Computed values

When B3C17 (R-3) is calculated with r²SCAN, the B$_0$ is 352 GPa.

When Rb2Ti2Nb5O10 (I4/mmm) is calculated with r²SCAN, the ρ$_{calc}$ is 5.53 g/cm^3, the decomposition energy ΔE$_d$ (compound minus competing phases) is 65 meV/atom, the atomization energy per atom is 6.24 eV/atom and the electronic DOS g(E$_F$) is 0.17 per eV per atom.

When a vacancy on the O sublattice in Zr$_3$GeO$_8$ (I$\bar{4}$2m, #121) is calculated with the study of a defect (r²SCAN, against HSE06's band edges), the defect formation energy at mid-gap under the most favorable growth conditions is 1.41 eV.

When BaGdB$_3$C$_3$F (Cmce, #64) is calculated with r²SCAN, the shear modulus is 82 GPa and the Young's modulus E is 205 GPa.

We ran r²SCAN on MgGaAlSnN$_4$ (I$\bar{4}$, #82) and found that its cell volume per atom is 12.3 A^3/atom.

When MgRu$_4$Al$_7$ (C2, #5) is calculated with r²SCAN, the ρ$_{calc}$ is 6.10 g/cm^3, the decomposition energy ΔE$_d$ (compound minus competing phases) is 68 meV/atom, the atomization energy per atom is 4.97 eV/atom and the electronic DOS g(E$_F$) is 0.29 per eV per atom.

We ran r²SCAN on a (111)-oriented chalcopyrite BeSnAs$_2$ surface (remark: may be polar) and found that its specific surface energy is 0.93 J/m2.

When KLiDy2Mo4O16 (C2/c) is calculated with r²SCAN+rVV10 (remark: 4f moments left out), the magnetization M is 0.00 μB per atom.